Simulation summary

## MnIrCoAl in F-43m, neutral Ir vacancy, 32-atom cell
PBEsol+DMFT results
largest lasting magnetic moment of any d shell in the paramagnetic regime: 3.506 Bohr magnetons
highest instantaneous on-site magnetic moment of the d electrons: 3.678 Bohr magnetons

## Fe$_2$Al in #139, (101) surface, 13.6 Å film
PBEsol+DMFT results
largest lasting magnetic moment of any d shell in the paramagnetic regime: 2.587 Bohr magnetons
highest instantaneous on-site magnetic moment of the d electrons: 2.755 Bohr magnetons

## PdAg5Sn2 in P3m1, Li substituting for Ag (site 3 of 5), 20% Li
PBEsol+DMFT results
largest lasting magnetic moment of any d shell in the paramagnetic regime: 0.010 Bohr magnetons
highest instantaneous on-site magnetic moment of the d electrons: 0.639 Bohr magnetons

## TiCoSi in #189, Mg-on-Ti substitution ($\mathrm{Mg_{Ti}}$), 16.7% Mg
PBEsol+DMFT results
largest lasting magnetic moment of any d shell in the paramagnetic regime: 0.160 Bohr magnetons
highest instantaneous on-site magnetic moment of the d electrons: 1.613 Bohr magnetons

## RuFeRhGa in F-43m, (110) surface, 8.4 Å film
PBEsol+DMFT results
largest lasting magnetic moment of any d shell in the paramagnetic regime: 2.800 Bohr magnetons
highest instantaneous on-site magnetic moment of the d electrons: 2.970 Bohr magnetons

## Sr$_5$Cu$_2$O$_8$ in #139
PBEsol+DMFT results
largest lasting magnetic moment of any d shell in the paramagnetic regime: 0.000 Bohr magnetons
highest instantaneous on-site magnetic moment of the d electrons: 0.808 Bohr magnetons

## BaCaRh6Ge4 in P6/mmm
PBEsol+DMFT results
largest lasting magnetic moment of any d shell in the paramagnetic regime: 0.052 Bohr magnetons
highest instantaneous on-site magnetic moment of the d electrons: 1.125 Bohr magnetons
quasiparticle mass enhancement factor m*/m$_b$: 1.079

## V$_5$Ni in #65
PBEsol+DMFT results
largest lasting magnetic moment of any d shell in the paramagnetic regime: 0.344 Bohr magnetons
highest instantaneous on-site magnetic moment of the d electrons: 1.942 Bohr magnetons
quasiparticle mass enhancement factor m*/m$_b$: 1.335

## Ba$_6$Ni$_5$O$_{15}$ in #155
PBEsol+DMFT results
largest lasting magnetic moment of any d shell in the paramagnetic regime: 1.924 Bohr magnetons
highest instantaneous on-site magnetic moment of the d electrons: 1.950 Bohr magnetons

## Co$_4$PtNi in #191
PBEsol+DMFT results
largest lasting magnetic moment of any d shell in the paramagnetic regime: 1.163 Bohr magnetons
highest instantaneous on-site magnetic moment of the d electrons: 1.741 Bohr magnetons

## NaCl-type CuO
PBEsol+DMFT results
largest lasting magnetic moment of any d shell in the paramagnetic regime: 0.921 Bohr magnetons
highest instantaneous on-site magnetic moment of the d electrons: 0.962 Bohr magnetons

## ZrCrB in #129, (001) surface, 6.7 Å film
PBEsol+DMFT results
largest lasting magnetic moment of any d shell in the paramagnetic regime: 0.166 Bohr magnetons
highest instantaneous on-site magnetic moment of the d electrons: 1.858 Bohr magnetons
quasiparticle mass enhancement factor m*/m$_b$: 1.087

## SrNiF4 in Cmc21, (010) surface, 7.2 Å film
PBEsol+DMFT results
remark: not the ground state
largest lasting magnetic moment of any d shell in the paramagnetic regime: 1.930 Bohr magnetons
highest instantaneous on-site magnetic moment of the d electrons: 1.948 Bohr magnetons

## CrAuSe4 in P2/m, neutral Se vacancy (next to 2 Cr and 1 Se), 24-atom cell
PBEsol+DMFT results
largest lasting magnetic moment of any d shell in the paramagnetic regime: 3.306 Bohr magnetons
highest instantaneous on-site magnetic moment of the d electrons: 3.526 Bohr magnetons

## 1T-VSe2 in P-3m1
PBEsol+DMFT results
largest lasting magnetic moment of any d shell in the paramagnetic regime: 0.665 Bohr magnetons
highest instantaneous on-site magnetic moment of the d electrons: 1.949 Bohr magnetons
quasiparticle mass enhancement factor m*/m$_b$: 1.661

## hexagonal VB$_2$
PBEsol+DMFT results
largest lasting magnetic moment of any d shell in the paramagnetic regime: 0.122 Bohr magnetons
highest instantaneous on-site magnetic moment of the d electrons: 1.771 Bohr magnetons